First-principles data

r2SCAN+rVV10 predicts that PuRbTe3Zn (Cmcm) has a Bader partial charge averaged over Rb sites of 0.80 e, a Bader partial charge averaged over Zn sites of 0.52 e, a Bader partial charge averaged over Pu sites of 1.59 e and a Bader partial charge averaged over Te sites of -0.97 e.